First-principles data

SnIn2Ni2Sb [P-4m2] by HSE06 → computed E_g 0.00 eV
Ni2PtAg3Bi6 [R-3], +0.5% biaxial strain in the (0001) plane by HSE06 → computed E_g 0.00 eV
ordered AgIn0.5Ga0.5Br2I2 [P1] by evGW0@r2SCAN → computed E_g 4.40 eV
CrAu2O2 [P-3m1] by HSE06 → computed E_g 0.00 eV